DFT results

1. ZnNi2Y (Pmma, No. 51), point defect Pd_{Ni} (11-fold site), 6.25% Pd: DFT (PBEsol) density of states within about 0.4 eV of the Fermi energy 0.696 states/eV per atom
2. Al6Ni5Pt (010) (Cmmm, No. 65), 18.5 Å film: HISS work function 4.95 eV
3. Cr2CaB6 (Immm, No. 71), point defect N_{i}[0], 27-atom cell: DFT (PBEsol) density of states within about 0.4 eV of the Fermi energy 0.420 states/eV per atom
4. Ga2Os (Fddd, No. 70): PET-MAD-S 1.6 (machine-learned potential) cell volume per atom 14.1 A^3/atom
5. copper(III) oxide (110) (Fdd2, No. 43), 11.2 Å film: hybrid DFT (HSE06) E_vac − E_CBM 7.31 eV
6. AgCu5O2 (Cm, No. 8): BEEF-vdW cell volume per atom 12.8 A^3/atom
7. CaLiAs, (001) film, about 8 Å thick, with Ba for the outermost Ca: HISS E_vac − E_CBM 1.10 eV
8. BaCuSi (P213): r2SCAN+SOC density of states within about 0.4 eV of the Fermi energy 0.536 states/eV per atom
9. Sc2C (P-3m1), (10-10) surface, 14.2 Å film: WC density of states within about 0.2 eV of the Fermi energy 1.003 states/eV per atom
10. CuIrSrO5 (C2/c, No. 15): MACE-MPA-0 (machine-learned potential) cell volume per atom 13.2 A^3/atom
11. silver nickelate, (100) film, about 10 Å thick (on the ordered crystal's own axes): DFT (LDA) net magnetic moment μ 0.16 μ_B/atom
12. Pb2RuScO6 (P21/c, No. 14): hybrid DFT (HSE06) (remark: not the ground state) maximum spin magnetic moment on a single atom 1.774 μ_B